DFT results

MnGa2Al [Fm-3m] was studied in rSCAN (remark: not the ground state), where its N(E) within ~0.2 eV of E$_F$ equals 0.415 states/eV per atom, its average electron speed at the Fermi level equals 8.506 10⁵ m/s, its spin polarisation of the electronic states near the Fermi level equals -38.70 % and its maximum site-projected spin moment equals 3.957 μB.
Within DFT-PBE, Nb2ZrO6 [Immm] (-0.75% biaxial strain in the (001) plane) is found to have an atomic volume of 11 A^3/atom.
Within DFT-r2SCAN, LiHV$_2$O$_6$ [No. 146] is found to have an electron effective mass of 2.26 m0.
Hf$_2$GeSiTe$_2$ [No. 115] (under biaxial strain of +3% in the (001) plane, other dimensions fixed) was studied in DFT-r2SCAN (remark: doubtful: it relaxed to a cell whose proportions differ from the given one's by over 8%), where its N(E) within ~0.2 eV of E$_F$ equals 0.207 states/eV per atom, its strain energy E$_s$ equals 26.62 meV per atom and its mean in-plane stress (negative in compression) equals 5.753 GPa.
InGaAl2O6 [R3, No. 146] (-1.2% biaxial strain parallel to (10-10)) was studied in DFT-PBEsol, where its c-axis length equals 13.40 Å, its mass per unit volume equals 5.752 g/cc, its mean NN distance equals 1.901 Å, its minimum distance from Ga to its nearest neighbors equals 1.914 Å, its longest Ga bond length in the first coordination shell equals 2.136 Å and its strain perpendicular to the (10$\bar{1}$0) plane equals 0.917 %.
Within PBE+U, NiInF$_5$ (nickel indium fluoride) [No. 63] is found to have an atomic volume of 15 A^3/atom.
AuLi5Cl6 [R3] was studied in DFT-PBE, where its mass per unit volume equals 2.811 g/cc, its mean NN distance equals 2.395 Å, its lattice parameter a equals 6.838 Å, its c-axis length equals 19.45 Å and its average distance from the Li site to its 4 nearest neighbors equals 2.394 Å.
intermetallic LiZrAu$_2$ [No. 225] (pressurized to 2 GPa) was studied in LAK, where its N(E) within ~0.2 eV of E$_F$ equals 0.681 states/eV per atom and its average electron speed at the Fermi level equals 5.096 10⁵ m/s.
A sheet of FeBr2 was studied in MS2, where its net spin moment equals 1.3 Bohr magnetons per atom.
Na$_6$CTe [No. 187] was studied in LAK (remark: doubtful: it includes the strain energy of another functional's geometry), where its ΔE$_f$ equals 0.2 eV/atom.
Within DFT-PBEsol, GaSc2N3 [P3m1] is found to have a ΔE$_f$ of -1.3 eV/atom.
RuNiGe$_4$ (ruthenium nickel germanide) [No. 166] (uniaxial strain ∥ [11$\bar{2}$0]: -1%) was studied in PET-MAD-S 1.6 (machine-learned potential), where its strain energy E$_s$ equals 0.258 meV per atom and its axial stress under uniaxial loading (tensile positive) equals -0.518 GPa.